First-principles data

compound	space group	system	functional	remark	result
unpassivated germanium (100) in the p(2×2) tilted-dimer structure	-	surface Ge atom (bonded to 3 Ge, and to N of the adsorbate; 0.4 Å below the adsorbate-free surface's top heavy atom) beside the adsorbed product of the step SiH(NMe2)3 → SiH(NMe2)2* + NMe2*, coverage 0.78 per nm²	HSE06 ΔSCF on r2SCAN+rVV10 geometries	its lab check passed, but had no case like this; a 3p hole stands in for the 3d one; the product may have lower forms	Ge 3d5/2 binding energy (referenced to the vacuum level of the adsorbate-free surface, calibrated to one measured line) 33.81 eV; binding energy offset of the germanium 3d5/2 photoemission peak from the substrate's own peak -0.01 eV
NdAlO₃ perovskite	-	stress-free, space group R-3c	HSE06 on r2SCAN+rVV10 geometries	not checked against measurements; 4f levels left out	computed band gap 5.61 eV
fluorine-passivated α-Al₂O₃(0001) with 10.2 fluorine atoms per nm²	-	top Al atom (originally bonded to 3 F and 3 O) carrying 3 Me2amd (the surface has 3 F fewer; Me2amd = N,N'-dimethylacetamidinate), in a rebuilt form of the surface, 1.37 nm² cell	r2SCAN+rVV10	a state may be metastable; the surface has many rebuilt forms, and lower ones may exist	Al Bader charge 2.56 e; summed ligand Bader charge -2.40 e; displacement of the Al atom toward the vacuum 0.31 angstrom; shortest Al-surface bond distance, d_min 1.92 angstrom; remaining surface coordination of the Al atom, ligands excluded 3
alpha-quartz SiO2	P3221	Ge on Si's site next to Mg on Si's site, in its lowest form at each charge	r²SCAN	the supercell may bias an open shell's anisotropy; not checked against measurements	formation energy shift per percent of tensile biaxial (001) strain, q = -1, at E_F = E_V -90 meV/%; strain derivative of the defect formation energy for uniaxial stress along [100] (tensile strain positive), charge state -1, E_F at the VBM, minimum over defect orientations -57 meV/%; max. dE_f/dε over orientations (uniaxial stress ∥ [100], tensile ε > 0, q = -1, E_F = E_VBM) -2 meV/%
otherwise hydrogen-covered silicon (110) surface	-	reaction C2H2(g) → C2H2* (addition to dangling bonds; one C atom bonds to each site) at two top atoms that face each other across a trough (bare Ge and bare Ge), 1.25 nm² cell	rev-vdW-DF2//r2SCAN+rVV10	not checked against measurements	energy of adsorption before reaction, with negative values for bound states -0.15 eV; reaction energy ΔE, separated reactants → product -2.13 eV
Ga1 P1	F-43m	B_Ga at the (111) CTB, a rotation twin, charge 0	r2SCAN (VASP)	not checked against measurements	segregation energy at the site closest to the fault plane (negative = bound) 0.057 eV; segregation energy at the lowest-energy site near the fault (negative = bound) -0.007 eV
cubic Sc₂O₃	-	Ar interstitial (Arᵢ)	r2SCAN with HSE06 band edges	the carriers may be the host's own; a lower state may be missing; the guest may have taken a host atom's site; the host's gap may be too narrow; the carriers probably lie mostly on the host's atoms	(0/2+) defect level above the top of the valence band 1.28 eV; (0/2+) defect level below the bottom of the conduction band 4.41 eV
baddeleyite-type HfO₂	-	N substitutional on O paired with an O vacancy (NO–VO), on the O site with 4 Hf neighbours at a mean 2.20 Å and the O site with 4 Hf neighbours at a mean 2.20 Å, net spin 1 μB at charge 0 and 0 μB at charge -1, in a metastable form at charge 0	r²SCAN	the host also self-traps holes; such barriers missed their lab check, and real ones can be far lower	height of the crossing point above the initial-state minimum in the configuration coordinate diagram, hole capture at q = -1 1.61 eV; Marcus activation energy for hole capture by the defect in charge state -1 1.53 eV
Al1 N1	-	Ga substitutional on Al paired with a Ge substitutional on Al (GaAl–GeAl), charge 0, spin 1/2, about Cs symmetry, nucleus: Ge with 4 N at 1.96 to 1.99 Å, part of the defect and with the most spin	HSE	this charge is never the stable one; the isotropic part lacks core polarization	⁷³Ge A-tensor principal component with the smallest absolute value -540 MHz; ⁷³Ge A-tensor principal component (second largest in magnitude) -540 MHz; ⁷³Ge principal hyperfine coupling constant (largest in magnitude) -566 MHz
4H-SiC	-	Cl substitutional on C paired with a Ti substitutional on Si (ClC–TiSi), 4H polytype, charge +2, spin 1/2, on the quasi-cubic site of C and the quasi-cubic site of Si, about Cs symmetry, nucleus: Si with 4 C at 1.82 to 1.91 Å, 3.23 Å from the atom with the most spin, mean of 2 alike	PBEsol on HSE06 geometries	the isotropic part lacks core polarization	²⁹Si a_iso -12.0 MHz; ²⁹Si dipolar hyperfine coupling T (A∥ = a_iso + 2T) -0.72 MHz
bilayer of GaSe-type GaInS2 (S-In-Ga-S from the bottom) on PtSe2 midway between AbC AbbA and AbC BccB stacking	-	sites lettered from the bottom, anions in capitals, strained to a common lattice	rev-vdW-DF2	not checked against measurements; sensitive to the choice of valence shells	energy relative to AbC AbbA stacking 20.42 meV per unit cell; vertical separation between the closest atomic planes of neighboring layers 3.101 angstrom
amorphous InGaZnO4	-	In atom (with a share of the trapped electrons; neighbours O at 2.16, 2.18, 2.43 and 2.59 Å; nearest metal Ga at 2.75 Å; 1.73 Å from the defect) at an O vacancy with one H 4.0 Å away (charge -1; as H on metal; the missing O was bonded to 1 In, 1 Ga and 1 Zn; the metals nearest to the vacant site are Ga at 1.4 Å, In at 1.7 Å, Zn at 2.2 Å, Zn at 3.3 Å and In at 3.5 Å)	r²SCAN	a learned potential made the glass; metals trap two of the electrons, and in HSE06 such forms are almost never as stable as charge +1	defect-induced increase in the s-electron population of the atom's sphere 0.17
a single W adatom on W(110) with Ag in a quarter of its top layer	-	-	RPBE	the same calculation in r2SCAN+rVV10 missed its lab check on metal adatoms; the added element's arrangement is assumed	E_ad, free-atom reference (negative for exothermic adsorption) -6.483 eV
Co	P6₃/mmc	decohesion at a (0001) layer of iridium atoms substituting for cobalt, 4.78 Ir per nm² or 1 per 4 primitive cells of the plane, neutral cell, cut between atomic planes 1.98 Å apart	r2SCAN+rVV10 on rescaled PBEsol geometries	the same calculation in PBEsol missed its lab check	segregation energy per Ir atom from the bulk to the relaxed fracture surface (negative for an embrittler) -0.16 eV; relative change in relaxed W_sep vs. the pure crystal -2.4 %
2H-MoTe₂	-	Ir substitutional on Mo (IrMo)	DD-RSH-CAM	this charge state isn't settled	nearest-neighbour Ir–Te distance, charge state +2 2.62 angstrom; Ir displacement from the ideal lattice site, charge state +2 0.26 angstrom
indium zinc oxide (amorphous, 5 In per 1 Zn)	-	O atom (bonded to 3 In; 2.86 Å from the defect) at an O vacancy (charge +2; the missing O was bonded to 3 In; nearest metals In at 2.5 Å, In at 2.6 Å, In at 2.6 Å, In at 3.4 Å and In at 3.4 Å)	LAK on r2SCAN geometries	such values missed their lab check; a learned potential made the glass	¹⁷O NMR quadrupolar coupling parameter C_Q 5.00 MHz